Calculated properties

| compound | functional | remark | result |
|---|---|---|---|
| one N2 molecule on free-standing monolayer h-BN with a triangular nine-atom hole (six B and three N) whose 9 rim atoms each carry one H | transition-state theory on HSE06-D3(BJ) on r²SCAN+rVV10 geometries | not checked against measurements; a lower path may be missing; rough, by a factor of ten or more; no tunnelling | log10 of the number of permeation-barrier crossings per pore per second from feed gas at 1 bar and 25 °C 4.6; log10 of the number of permeation-barrier crossings per pore per second from feed gas at 1 bar and 400 °C 6.0 |
| single H2 molecule on freestanding graphene with a pore formed by removing one six-carbon ring and substituting N for the 6 edge atoms | transition-state theory on r²SCAN+rVV10 | not checked against measurements; the molecule can also react with the sheet; rough, by a factor of ten or more; no tunnelling | log10 of the number of permeation-barrier crossings per pore per second from feed gas at 1 bar and 25 °C 4.8; base-10 logarithm of the per-pore translocation prefactor in s⁻¹ from the gas phase at 1 bar and 25 °C 6.6; log10 of the number of permeation-barrier crossings per pore per second from feed gas at 1 bar and 400 °C 6.6; base-10 logarithm of the per-pore translocation prefactor in s⁻¹ from the gas phase at 1 bar and 400 °C 7.3 |
| one He atom on free-standing graphene with a divacancy whose 4 rim atoms are replaced by O | transition-state theory on HSE06-D3(BJ) on r²SCAN+rVV10 geometries | not checked against measurements; rough, by a factor of ten or more; no tunnelling | log10 of the number of permeation-barrier crossings per pore per second from feed gas at 1 bar and 25 °C -15.5; log10 of the number of permeation-barrier crossings per pore per second from feed gas at 1 bar and 400 °C -3.2 |